Simulation summary

Compound & Space group & Case & Functional & Onset of strong absorption (10 per μm) [eV] & Reflectance at 589 nm [%] & Refractive index at 589 nm & Extinction coefficient at 589 nm & Refractive index at 193 nm & Extinction coefficient at 193 nm \\
\hline
Ti2Cl3Br3 & Amm2 & -1.5% biaxial strain in the (010) plane & r2SCAN+D3(BJ) & 1.058 & 11.98 & 2.034 & 0.198 & 1.633 & 1.114 \\
MgLiCuSnSTe3 & P1 & - & r2SCANh & 2.020 & 29.93 & 3.281 & 0.634 & 2.329 & 2.031 \\